{"formula": "Co5NiLi9Si5O20", "sg": "Pc", "xc": "r²SCAN+U", "E_f [eV per atom]": -2.3}
{"formula": "Co16SbO24Te7F16", "sg": "Pm", "xc": "r²SCAN+U", "E_f [eV per atom]": -1.7}
{"formula": "Ti5N4", "sg": "C2/c", "xc": "r²SCAN", "E_f [eV per atom]": -1.8}
{"formula": "BaSb2O4", "sg": "C2/m", "xc": "r²SCAN", "E_f [eV per atom]": -2.0}
{"formula": "ZnBaSiO4", "sg": "P63", "xc": "r²SCAN", "E_f [eV per atom]": -2.8}
{"formula": "Si39C41", "sg": "C2", "xc": "r²SCAN", "E_f [eV per atom]": -0.3}
{"formula": "AgPbZn2(AsO4)3", "sg": "C2/c", "xc": "r²SCAN", "E_f [eV per atom]": -1.3}
{"formula": "SrBa2As2S6", "sg": "Cc", "xc": "optB86b-vdW", "E_f [eV per atom]": -1.4}
{"formula": "Lu2CoSe2O14Te2", "sg": "P-1", "xc": "r²SCAN+U", "E_f [eV per atom]": -1.8}
{"formula": "GdBi17Sb6TeSe35", "sg": "Pm", "xc": "r²SCAN+rVV10", "E_f [eV per atom]": -0.4}
{"formula": "molybdenum rhenium germanide Mo11Re2Ge2", "sg": "I4/mmm", "xc": "r²SCAN", "E_f [eV per atom]": 0.0}
{"formula": "thallium yttrium oxide TlY3O6", "sg": "R-3", "xc": "r²SCAN", "E_f [eV per atom]": -3.1}